DFT results

| formula | space group | theory | remark | result |
|---|---|---|---|---|
| ScPd2Sb | Immm, #71 | r²SCAN+SOC | - | density of states within about 0.4 eV of the Fermi level 0.240 states/eV per atom; energy relative to the Fm-3m structure -14.02 meV/atom |
| ReSSe | R3m, #160 | optB88-vdW | without LO-TO splitting | top optical phonon 347 cm⁻¹ |